DFT results

DFT (LDA) predicts that Mg$_6$Rh$_2$Pd in P$\bar{3}$m1 has a density of states within about 0.2 eV of the Fermi level of 0.295 states/eV per atom. hybrid DFT (HSE06) predicts that a Pd-on-Au substitution (Pd$_{Au}$) (site 2 of 5) in Au$_{14}$ZnIn in P4/mmm (1-in-28 replacement) (remark: doubtful: it includes the strain energy of another functional's geometry) has a substitution energy of -0.4 eV. optB86b-vdW gives Nb$_2$Cr$_3$Si in P6$_3$/mmc a density of states within about 0.4 eV of the Fermi level of 0.632 states/eV per atom. hybrid DFT (HSE06) predicts that the (001) surface plane of NaCdAs in Pnma (film thickness 4.0 Å) has an ionization energy of 3.5 eV. BLYP predicts that the (110) surface plane of RhPdZnAl in P4mm (film thickness 6.4 Å) has a density of states within about 0.2 eV of the Fermi level of 0.366 states/eV per atom. DFT (r2SCAN) gives Zr substituting for Ca in Ca2IrPt3Si4 in C222 (1 in 6) a substitution energy of 0.3 eV. hybrid DFT (HSE06) predicts that the (11$\bar{2}$0) surface plane of RbScGeBr$_6$ in P312 (film thickness 10.5 Å) has a calculated smallest direct gap of 3.791 eV. DFT (PBEsol) gives a (10-11) film of RuRh (about 9 Å thick ({20-21} on the underlying hexagonal axes), with Ni for the outermost Rh) a density of states within about 0.2 eV of the Fermi level of 1.304 states/eV per atom. AM05 gives LaPt$_4$Al$_3$ in C2/m a calculated band gap of 0.0 eV. r²SCAN+SOC predicts that a neutral Mg vacancy (V$_{Mg}$) (11-fold site) in Mg$_5$Sn$_2$ in C2/c (supercell size: 28 atoms) has a density of states within about 0.4 eV of the Fermi level of 0.319 states/eV per atom. DFT (PBEsol) gives Pb$_2$Cd$_2$Sn$_4$TeS$_7$ in Cm a density of 6.165 g/cm³, a mean distance to the nearest neighbour of 2.721 Å, a lattice constant a of 14.45 Å, a lattice constant b of 8.138 Å, a lattice constant c of 8.110 Å and a β of the conventional cell of 124.1 °. vdW-DF-cx predicts that the (100) surface of Ba2CdB2O6 in C2/m (4.2 Å film) (remark: doubtful: it includes the strain energy of another functional's geometry) has a surface energy of 0.9 J/m2.